Calculated properties

According to HISS, V_O + H + F near the a-SiO₂/a-InGaZnO₄ interface (model 2) (0.4 Å from interface 1 on the amorphous SiO₂ side) (remark: one site in one model; includes a wider rearrangement of the stack; its depth differs with its charge; not checked against measurements) has a binding energy (positive if bound) relative to a free H atom and a free F atom (charge +2 before and after) of 10.22 eV, a binding energy (positive if bound) relative to a free H atom and a free F atom (Fermi level at the VBM of amorphous InGaZnO4) of 10.22 eV, a binding energy (positive if bound) relative to a free H atom and a free F atom (Fermi level at mid-gap of amorphous InGaZnO4) of 10.22 eV and a binding energy (positive if bound) relative to a free H atom and a free F atom (Fermi level at the CBM of amorphous InGaZnO4) of 7.33 eV. According to HSE06 on r2SCAN geometries, an H atom (neighbours In at 1.68 Å (which has 3 O); nearest O at 2.36 and 2.58 Å) at an O vacancy holding one H (charge 0; as H on metal; the missing O was bonded to 2 In and 1 Zn; nearest metals In at 1.9 Å, In at 2.3 Å, Zn at 2.4 Å, In at 3.2 Å and Zn at 3.3 Å) in amorphous InGaZnO4 of low density (5.53 g/cm³) (remark: not checked against measurements; a learned potential made the glass; this form is never the stable one in HSE06) has an isotropic hyperfine constant A_iso of ¹H of 62 MHz, a smallest-magnitude principal value of the ¹H hyperfine tensor of 60.6 MHz, a principal hyperfine parameter Aii of ¹H (second largest in magnitude) of 60.7 MHz and a principal hyperfine parameter Aii of ¹H (largest in magnitude) of 64.9 MHz. At the transition-state theory on rev-vdW-DF2//r2SCAN+rVV10 level, isopropanol adsorbed on methyl-terminated amorphous SiO₂ with residual OH (2.8 Si-CH₃ and 1.4 OH per nm²), a model of SiOCH (cell footprint 1.45 nm², gas pressure set to 10 Pa) (remark: not checked against measurements; one patch of a glass that a learned potential made; the slab may have a lower form) shows a log10 of the fractional coverage of physisorbed or chemisorbed intact molecules in equilibrium with the gas at 250 °C, not counting reactions of -6.0. At the DFT (r2SCAN) level, a Ga atom (bonded to 4 O; to 5 O without the defect; 2.51 Å from the defect) at interstitial H (charge -1; as a hydroxyl; nearest metals Ga at 2.5 Å, In at 2.6 Å, Ga at 2.7 Å, In at 2.7 Å and In at 3.5 Å) in indium gallium oxide (amorphous, 1 In per 2 Ga) (remark: such values missed their lab check; a learned potential made the glass; metals trap two of the electrons, and in HSE06 such forms are almost never as stable as charge +1; includes a lasting rearrangement of the glass) shows a C_Q(⁷¹Ga) of 25.4 MHz and an electric-field-gradient (EFG) asymmetry η of 0.83. According to DFT (r2SCAN), bulk Ge (Fd-3m) containing Bi_Ge defects at a site fraction of 1.85% (8.1×10²⁰ cm⁻³) (neutral dopants in a periodic supercell, undoped r2SCAN lattice parameters, without SOC, CBM taken at L) (remark: not checked against measurements) has a zone-folding-corrected Fermi velocity ratio vF(doped)/vF(undoped band) of 0.98, a Bloch spectral weight of the unfolded band at the Fermi level EF of 92 %, a Bi-projected weight of the band at EF of 5.1 % and a Fermi-surface band character from the original atom on the dopant site, before substitution of 1.9 %. At the LAK on r2SCAN geometries level, SnO2 (P42/mnm) with Bi on 2.08% of the Sn sites (5.7×10²⁰ cm⁻³) (periodic array of neutral dopants, at the undoped r2SCAN lattice, no spin-orbit coupling) (remark: not checked against measurements) shows a calculated mean energy of the majority-spin Bi s level in the gap (above the valence band edge) of 1.41 eV, a calculated bottom of the majority-spin Bi s level in the gap (above the valence band edge) of 1.26 eV, a calculated top of the majority-spin Bi s level in the gap (above the valence band edge) of 1.44 eV, a filling of the majority-spin Bi s level in the gap of 100 % and a share on Bi of the majority-spin Bi s level in the gap of 31 %. According to r2SCAN+rVV10 with PBEsol's Born charges and ε∞, anatase TiO2 with 1 Y for Ti and 1 interstitial H in 8 formula units (lowest arrangement found, stress-free, space group P1, the ideal anatase cell's axes a ≤ b, single domain at 0 K and fixed strain) (remark: this method missed its lab check; functionals disagree over twofold along one direction; the cell is polar, so this may be a frozen ferroelectric's response) has an average static dielectric constant of 56.2, a static dielectric constant ε0 in the a direction of 41.0, a static relative permittivity along the b axis of 103 and a total (ionic + electronic) dielectric constant in the c direction of 24.2. According to harmonic transition-state theory on rev-vdW-DF2, SiCl₂F₂* ⟶ SiCl₂F* + F* at the Ni-terminated (100) facet of δ-phase Ni₂Si (lattice constants b < a < c) (remark: this method missed its lab check on barriers; the path may rise further; only an estimate, as no saddle converged; further bonds break past the saddle) has a log10 k_fwd (s⁻¹) at 200 °C of 10.9, a log10 k_fwd (s⁻¹) at 300 °C of 11.1, a log10 k_fwd (s⁻¹) at 400 °C of 11.3, a common logarithm of the rate constant of the back reaction in s⁻¹ per site, at 300 °C and unit coverages of 8.5 and a log10 of the reactive sticking coefficient at 300 °C of -0.1.